{"formula": "WMoC", "sg": "I-4m2", "xc": "revTPSS", "mean density of states in a window of roughly ±0.2 eV centred on EF [states/eV per atom]": 0.411}
{"formula": "monoclinic RuPd2NiSi4", "sg": "Pm, No. 6", "case": "+2.4% uniaxial strain along [100]", "xc": "DFT-PBE", "mean density of states in a window of roughly ±0.2 eV centred on EF [states/eV per atom]": 0.234, "strain energy [meV/atom]": 3.857, "longitudinal stress in uniaxial tension (+) or compression (−) [GPa]": 3.791}
{"formula": "tetragonal Zr2AgIn", "sg": "P4mm, No. 99", "case": "on the lattice of Ti2AgIn", "xc": "DFT-PBE", "mean density of states in a window of roughly ±0.2 eV centred on EF [states/eV per atom]": 0.739, "⟨vF⟩ [10⁵ m/s]": 3.577}
{"formula": "tetragonal WRuN", "sg": "P4/nmm, No. 129", "xc": "DFT (LDA)", "mean density of states in a window of roughly ±0.2 eV centred on EF [states/eV per atom]": 0.709}